Simulation summary

tetragonal LaY2AlC [P4/mmm, #123]; r2SCAN; principal component of the electric field gradient at the lanthanum site -28.8 ×10²¹ V/m²; asymmetry parameter of the electric field gradient at La 0.00; size of the La NMR quadrupolar coupling CQ 143 MHz; position of the highest-frequency peak in the lanthanum NQR spectrum 30.7 MHz; principal component of the electric field gradient at the yttrium site -23.1 ×10²¹ V/m²; asymmetry parameter of the electric field gradient at Y 0.07
Ag2CdSiTe3S [Cm]; r²SCAN+rVV10; principal component of the electric field gradient at the sulfur site 10.1 ×10²¹ V/m²; asymmetry parameter of the electric field gradient at S 0.28; size of the S NMR quadrupolar coupling CQ 16.9 MHz; position of the highest-frequency peak in the sulfur NQR spectrum 8.57 MHz